With a learned potential, harmonic, on a structure that the potential relaxed and DFT didn't, we obtain for LiH3SO5 (space group P1) a minimum optical mode frequency at Γ from a machine-learning force field (MLFF, imaginary modes negative) of 91 cm^-1, a MLIP highest zone-center phonon frequency without the non-analytical correction of 3078 cm^-1, a lowest phonon frequency at cell-doubling wavevectors from a machine-learning potential (negative if imaginary) of 48 cm^-1, a frequency of the most unstable phonon mode with a machine-learned interatomic potential (negative, or 0 if all modes are stable) of 0 cm^-1, a highest phonon wavenumber calculated with a machine-learning force field of 3123 cm^-1 and a MLIP-predicted mean phonon wavenumber of 866 cm^-1. With a learned potential, harmonic, on a structure that the potential relaxed and DFT didn't, we obtain for LiCa4B3O9 (space group C2) a minimum optical mode frequency at Γ from a machine-learning force field (MLFF, imaginary modes negative) of -61 cm^-1, a MLIP highest zone-center phonon frequency without the non-analytical correction of 1310 cm^-1, a lowest phonon frequency at cell-doubling wavevectors from a machine-learning potential (negative if imaginary) of -72 cm^-1, a frequency of the most unstable phonon mode with a machine-learned interatomic potential (negative, or 0 if all modes are stable) of -77 cm^-1 and a highest phonon wavenumber calculated with a machine-learning force field of 1415 cm^-1. Calculations on AuCuTe (space group F-43m, cubic) (element: Te) with a learned potential, harmonic, on a structure that the potential relaxed and DFT didn't yield a minimum optical mode frequency at Γ from a machine-learning force field (MLFF, imaginary modes negative) of 68 cm^-1, a MLIP highest zone-center phonon frequency without the non-analytical correction of 115 cm^-1, a lowest phonon frequency at cell-doubling wavevectors from a machine-learning potential (negative if imaginary) of -31 cm^-1, a frequency of the most unstable phonon mode with a machine-learned interatomic potential (negative, or 0 if all modes are stable) of -31 cm^-1 and a highest phonon wavenumber calculated with a machine-learning force field of 161 cm^-1. With PET-MAD, harmonic (on a structure that the potential relaxed and DFT didn't), we obtain for chlorine nitrate (NO3Cl) (space group P2_1, monoclinic) a minimum optical mode frequency at Γ from a machine-learning force field (MLFF, imaginary modes negative) of 20 cm^-1, a MLIP highest zone-center phonon frequency without the non-analytical correction of 1784 cm^-1, a lowest phonon frequency at cell-doubling wavevectors from a machine-learning potential (negative if imaginary) of 11 cm^-1, a frequency of the most unstable phonon mode with a machine-learned interatomic potential (negative, or 0 if all modes are stable) of 0 cm^-1, a highest phonon wavenumber calculated with a machine-learning force field of 1784 cm^-1 and a MLIP-predicted mean phonon wavenumber of 466 cm^-1. Calculations on SnBi3IF (space group P-3m1, trigonal) with a learned potential, harmonic, on a structure that the potential relaxed and DFT didn't yield a minimum optical mode frequency at Γ from a machine-learning force field (MLFF, imaginary modes negative) of -72 cm^-1, a MLIP highest zone-center phonon frequency without the non-analytical correction of 245 cm^-1, a lowest phonon frequency at cell-doubling wavevectors from a machine-learning potential (negative if imaginary) of -93 cm^-1, a frequency of the most unstable phonon mode with a machine-learned interatomic potential (negative, or 0 if all modes are stable) of -93 cm^-1 and a highest phonon wavenumber calculated with a machine-learning force field of 260 cm^-1. With PET-OMat, harmonic (on a structure that the potential relaxed and DFT didn't), we obtain for OsHfH3 (space group Cmcm, orthorhombic) (element: H) a minimum optical mode frequency at Γ from a machine-learning force field (MLFF, imaginary modes negative) of 76 cm^-1, a MLIP highest zone-center phonon frequency without the non-analytical correction of 1820 cm^-1, a lowest phonon frequency at cell-doubling wavevectors from a machine-learning potential (negative if imaginary) of 52 cm^-1, a frequency of the most unstable phonon mode with a machine-learned interatomic potential (negative, or 0 if all modes are stable) of 0 cm^-1, a highest phonon wavenumber calculated with a machine-learning force field of 1825 cm^-1 and a MLIP-predicted mean phonon wavenumber of 696 cm^-1. Calculations on ε-InAu3 (element: Au) with a learned potential, harmonic, on a structure that the potential relaxed and DFT didn't yield a minimum optical mode frequency at Γ from a machine-learning force field (MLFF, imaginary modes negative) of 50 cm^-1, a MLIP highest zone-center phonon frequency without the non-analytical correction of 160 cm^-1, a lowest phonon frequency at cell-doubling wavevectors from a machine-learning potential (negative if imaginary) of 33 cm^-1, a frequency of the most unstable phonon mode with a machine-learned interatomic potential (negative, or 0 if all modes are stable) of 0 cm^-1, a highest phonon wavenumber calculated with a machine-learning force field of 160 cm^-1 and a MLIP-predicted mean phonon wavenumber of 88 cm^-1. With a learned potential, harmonic, on a structure that the potential relaxed and DFT didn't, we obtain for CsIrCl6 (space group R-3) (element: Cs) a minimum optical mode frequency at Γ from a machine-learning force field (MLFF, imaginary modes negative) of 55 cm^-1, a MLIP highest zone-center phonon frequency without the non-analytical correction of 369 cm^-1, a lowest phonon frequency at cell-doubling wavevectors from a machine-learning potential (negative if imaginary) of 26 cm^-1, a frequency of the most unstable phonon mode with a machine-learned interatomic potential (negative, or 0 if all modes are stable) of 0 cm^-1, a highest phonon wavenumber calculated with a machine-learning force field of 369 cm^-1 and a MLIP-predicted mean phonon wavenumber of 165 cm^-1. With a learned potential, harmonic, on a structure that the potential relaxed and DFT didn't, we obtain for β-Pd2As a minimum optical mode frequency at Γ from a machine-learning force field (MLFF, imaginary modes negative) of 76 cm^-1, a MLIP highest zone-center phonon frequency without the non-analytical correction of 222 cm^-1, a lowest phonon frequency at cell-doubling wavevectors from a machine-learning potential (negative if imaginary) of 35 cm^-1, a frequency of the most unstable phonon mode with a machine-learned interatomic potential (negative, or 0 if all modes are stable) of 0 cm^-1, a highest phonon wavenumber calculated with a machine-learning force field of 240 cm^-1 and a MLIP-predicted mean phonon wavenumber of 134 cm^-1. Calculations on trifluoramine oxide (NOF3) (space group R3m, rhombohedral) with a learned potential, harmonic, on a structure that the potential relaxed and DFT didn't yield a minimum optical mode frequency at Γ from a machine-learning force field (MLFF, imaginary modes negative) of 15 cm^-1, a MLIP highest zone-center phonon frequency without the non-analytical correction of 1709 cm^-1, a lowest phonon frequency at cell-doubling wavevectors from a machine-learning potential (negative if imaginary) of -23 cm^-1, a frequency of the most unstable phonon mode with a machine-learned interatomic potential (negative, or 0 if all modes are stable) of -23 cm^-1 and a highest phonon wavenumber calculated with a machine-learning force field of 1797 cm^-1. With PET-MAD, harmonic (on a structure that the potential relaxed and DFT didn't), we obtain for ZnIrLaH2 (space group P6_3/mmc, hexagonal) (element: H) a minimum optical mode frequency at Γ from a machine-learning force field (MLFF, imaginary modes negative) of 57 cm^-1, a MLIP highest zone-center phonon frequency without the non-analytical correction of 1912 cm^-1, a lowest phonon frequency at cell-doubling wavevectors from a machine-learning potential (negative if imaginary) of 30 cm^-1, a frequency of the most unstable phonon mode with a machine-learned interatomic potential (negative, or 0 if all modes are stable) of 0 cm^-1, a highest phonon wavenumber calculated with a machine-learning force field of 1912 cm^-1 and a MLIP-predicted mean phonon wavenumber of 483 cm^-1. Calculations on InHg2Li2 (space group P4/mbm, tetragonal) with a learned potential, harmonic, on a structure that the potential relaxed and DFT didn't yield a minimum optical mode frequency at Γ from a machine-learning force field (MLFF, imaginary modes negative) of 33 cm^-1, a MLIP highest zone-center phonon frequency without the non-analytical correction of 345 cm^-1, a lowest phonon frequency at cell-doubling wavevectors from a machine-learning potential (negative if imaginary) of 28 cm^-1, a frequency of the most unstable phonon mode with a machine-learned interatomic potential (negative, or 0 if all modes are stable) of 0 cm^-1, a highest phonon wavenumber calculated with a machine-learning force field of 349 cm^-1 and a MLIP-predicted mean phonon wavenumber of 151 cm^-1.